Computed values

Co2IrTa (P4/mmm, no. 123), neutral V_Ir center, calculated in a cell of 32 atoms; PBEsol; N(E) within ~0.4 eV of E_F 0.902 states/eV per atom
Co3Ag3Cu3In2Pd (P3m1); PBEsol; N(E) within ~0.4 eV of E_F 0.683 states/eV per atom; spin polarization near E_F -47.15 %; largest on-site spin moment 1.579 μB; enthalpy of mixing ΔH_mix from the P3m1 end members CoAgCuIn and CoAgCuPd -31.61 meV atom⁻¹
S2SeTi3 (Cm, no. 8); r2SCAN; N(E) within ~0.4 eV of E_F 0.261 states/eV per atom
Fe2Si2Y (I4/mmm, no. 139); PBEsol (remark: doubtful); N(E) within ~0.4 eV of E_F 0.835 states/eV per atom
Au2In3Ni2Sn3 (P3m1, no. 156), Ga_Sn center (site 3 of 3), 11.1% Ga substitution; PBEsol; N(E) within ~0.4 eV of E_F 0.361 states/eV per atom
AlNiZr (P-62m, no. 189); PW91; N(E) within ~0.4 eV of E_F 0.568 states/eV per atom
niobium hemicarbide (P-3m1, no. 164), neutral V_C center, (0001)-oriented, in-plane biaxial strain of -1%, supercell size 27 atoms; PBEsol; N(E) within ~0.4 eV of E_F 0.611 states/eV per atom
anti-CdI2-type ditantalum carbide, neutral Ta_i center, calculated in a cell of 27 atoms; SCAN; N(E) within ~0.4 eV of E_F 0.301 states/eV per atom
ZrRuP (Pnma), As substituting for P, 1 in 8; TPSS; N(E) within ~0.4 eV of E_F 0.547 states/eV per atom
TiTaCN (R3m); PBE; N(E) within ~0.4 eV of E_F 0.324 states/eV per atom
Cu3Sn (P63/mmc), neutral Cu-on-Sn antisite, 24-atom cell; r²SCAN+SOC; N(E) within ~0.4 eV of E_F 0.284 states/eV per atom
SrNb3C6 (R3m); PBE; N(E) within ~0.4 eV of E_F 0.372 states/eV per atom
RhCuAl4 (I422), neutral Al-on-Cu antisite, 24-atom cell; r2SCAN; N(E) within ~0.4 eV of E_F 0.394 states/eV per atom
Al2Mg (I41/amd, no. 141), Si_Al center, +1.5% biaxial strain in the (001) plane, 1/16 doping; PBE; N(E) within ~0.4 eV of E_F 0.383 states/eV per atom
Ni2SbTe2 (P63/mmc, no. 194), Mn_Ni center, 25% Mn substitution; rev-vdW-DF2; N(E) within ~0.4 eV of E_F 0.611 states/eV per atom; spin polarization near E_F -8.59 %; cell spin magnetic moment 3.032 μB; largest on-site spin moment 3.009 μB
TaW2MoS8 (Pmm2), Cl substituting for S (next to 2 Ta and 1 W), 1 in 16; PBE; N(E) within ~0.4 eV of E_F 0.129 states/eV per atom
N5Nb8 (Cmmm, no. 65), Sb_Nb center (4-fold site), 1 out of 16; PBE; N(E) within ~0.4 eV of E_F 0.512 states/eV per atom
MoSi4Ti2W (Pmm2, no. 25), Sb_Si center (next to 2 Mo, 6 Si, 3 Ti and 1 W), 25% Sb substitution; PW91; N(E) within ~0.4 eV of E_F 0.605 states/eV per atom
WSiC2 (P3m1); r²SCAN+rVV10; N(E) within ~0.4 eV of E_F 0.371 states/eV per atom
Bi3Th5 (P63/mcm, no. 193), La_Th center (8-fold site), 1 out of 20; PBEsol; N(E) within ~0.4 eV of E_F 1.221 states/eV per atom
Pt6ZnAl (P4/mmm); SCAN; N(E) within ~0.4 eV of E_F 0.570 states/eV per atom
TaCd3 (P4/mmm), Ti substituting for Ta, under +0.5% of biaxial strain in the (001) plane, 1 in 8; PBEsol; N(E) within ~0.4 eV of E_F 0.440 states/eV per atom
palladium diselenide (Pa-3, no. 205); LAK; N(E) within ~0.4 eV of E_F 0.573 states/eV per atom
SeTe3W2 (Pm, no. 6); rev-vdW-DF2; N(E) within ~0.4 eV of E_F 0.289 states/eV per atom